VTiB<sub>2</sub> (Amm2, #38) by DFT (r2SCAN) -> G-modulus 215 GPa, Young's modulus 500 GPa, Poisson's coefficient ν 0.16, calculated density 5.14 g/cm3, bulk modulus −V(∂P/∂V) 247 GPa, elastic anisotropy (universal index) 0.09
CoTe<sub>6</sub>O<sub>13</sub> (P-1, #2) by r2SCAN+U -> density of states effective mass for electrons 7.8 m_0, effective density of states at the conduction band edge at room temperature 5.5e+20 cm^-3, energy separation to the next conduction band of the same spin 0.02 eV, hole eff. mass 23 m_0, density of states effective mass of holes 10 m_0, valence-band effective DOS at room temperature 8.1e+20 cm^-3
La<sub>2</sub>(C<sub>3</sub>H<sub>2</sub>O<sub>6</sub>)<sub>3</sub>·6H<sub>2</sub>O (R32, #155) by r2SCAN+rVV10 -> electron m* (∥ c) 39 m_0
Ir<sub>2</sub>Mg<sub>11</sub> (I-43m, #217) by DFT (r2SCAN) -> G-modulus 35.7 GPa, Young's modulus 89.9 GPa, Poisson's coefficient ν 0.26, calculated density 4.37 g/cm3, bulk modulus −V(∂P/∂V) 62.6 GPa, elastic anisotropy (universal index) 0.09
Sc3HfIn (P21/m) by DFT (r2SCAN) -> Sc 3d PDOS at E<sub>F</sub> (states/eV/Sc atom) 0.82, Hf 5d PDOS at E<sub>F</sub> (states/eV/Hf atom) 0.87, In 5s PDOS at E<sub>F</sub> (states/eV/In atom) 0.013, In 5p PDOS at E<sub>F</sub> (states/eV/In atom) 0.24
SnCuPdSc (F-43m, #216) by DFT (r2SCAN) -> unscreened Drude plasma frequency ħω_p 4.25 eV, lowest plasmon excitation energy 13.39 eV, Q<sub>LSP</sub> (−ε′/ε″) at 633 nm 0.39, fraction of incident sunlight absorbed by an opaque specimen 48 %, light transmittance τ<sub>v</sub> of a 10 nm layer 30 %, average imaginary part of the interband relative permittivity (800–2500 nm) 15
B2 PtSc by DFT (r2SCAN) -> imaginary part of the interband dielectric function at 0.5 eV 4.0, imaginary part of the interband dielectric function at 0.75 eV 2.4, imaginary part of the interband dielectric function at 1 eV 8.8, imaginary part of the interband dielectric function at 1.25 eV 7.3, imaginary part of the interband dielectric function at 1.5 eV 6.4, imaginary part of the interband dielectric function at 2 eV 6.3
ScCu2Ge2 (I4/mmm) by DFT (r2SCAN) -> Cu NQCC (absolute value) 1.59 MHz, frequency of the uppermost Cu NQR line 0.795 MHz, principal component of the electric field gradient at the germanium site 3.87 ×10²¹ V/m², Ge quadrupolar asymmetry parameter η<sub>Q</sub> 0.00, Ge NQCC (absolute value) 18.3 MHz, frequency of the uppermost Ge NQR line 3.05 MHz
In<sub>6</sub>Zr<sub>5</sub>Hf (Immm, #71) by DFT (r2SCAN) -> imaginary part of the interband dielectric function at 0.5 eV 23, imaginary part of the interband dielectric function at 0.75 eV 16, imaginary part of the interband dielectric function at 1 eV 13, imaginary part of the interband dielectric function at 1.25 eV 19, imaginary part of the interband dielectric function at 1.5 eV 19, imaginary part of the interband dielectric function at 2 eV 17
Hf<sub>5</sub>Rb<sub>4</sub>O<sub>12</sub> (P-3m1, #164) by DFT (r2SCAN) -> average electron effective mass 1.60 m_0
Pa<sub>2</sub>CaF<sub>11</sub> (Ibam, #72) by DFT (r2SCAN) -> formation energy -4.12 eV atom⁻¹
SnIn<sub>2</sub>MnBr<sub>6</sub> (P2<sub>1</sub>/c, #14) by r2SCAN+U+rVV10 -> average QTAIM charge of Mn 1.36 e, average QTAIM charge of In 0.75 e, average QTAIM charge of Sn 1.21 e, average QTAIM charge of Br -0.68 e
Ac<sub>2</sub>CeCs<sub>3</sub>O<sub>6</sub> (C2/m, #12) by hybrid DFT (HSE06) -> computed minimum vertical gap between the valence and conduction bands 1.71 eV
MoV<sub>3</sub>O<sub>6</sub> (R3, #146) by r2SCAN+U shifted to the HSE06 gap -> zero-frequency electronic refractive index 2.44, high-frequency dielectric constant 5.93, refractive index at 589 nm 2.72, birefringence in the long-wavelength limit 0.026, birefringence at 589 nm 0.021, E<sub>onset</sub> (direct absorption, α = 1/μm) 2.14 eV
C<sub>7</sub>H<sub>5</sub>N<sub>5</sub> (P2<sub>1</sub>/m, #11) by r2SCAN+rVV10 -> average QTAIM charge of C 0.69 e, average QTAIM charge of H 0.11 e, average QTAIM charge of N -1.09 e
NpNbO4 (C2/c) by DFT (r2SCAN) -> net magnetic moment μ 0.00 μB/atom